DFT results

SiH2(NHtBu)2 adsorbed on bare InP(110), adsorbed without dissociation, 0.68/nm²
functional: r2SCAN+rVV10
minimum N-In distance between adsorbate N and surface In: 2.44 Å
largest Si-N bond length change upon adsorption: 0.080 Å
largest C-N bond length change upon adsorption: 0.056 Å
largest N-H bond length change upon adsorption: 0.015 Å